DFT results

- a-InGaZnO4 obtained at a quenching rate of 270 K ps⁻¹, In atom (neighbours O at 2.07, 2.16, 2.18, 2.33 and 2.34 Å; H at 1.88 Å; nearest metal Ga at 2.96 Å; 1.88 Å from the defect) at an O vacancy holding one H (charge 0; as H on metal; the missing O was bonded to 2 In and 1 Ga; nearest metals In at 2.0 Å, In at 2.1 Å, Ga at 2.2 Å, Ga at 3.4 Å and In at 3.5 Å): r²SCAN (remark: not checked against measurements; a learned potential made the glass; the structure isn't a minimum in HSE06; this method's Ga and In couplings were 30 to 70% too small in two measured radicals; the isotropic part lacks core polarization; this form is never the stable one in HSE06) A_iso(¹¹⁵In) 781 MHz, ¹¹⁵In hyperfine interaction along the principal axis of weakest coupling 739 MHz, intermediate-magnitude principal value of the ¹¹⁵In hyperfine tensor 740 MHz, strongest principal hyperfine coupling to the indium-115 nucleus 862 MHz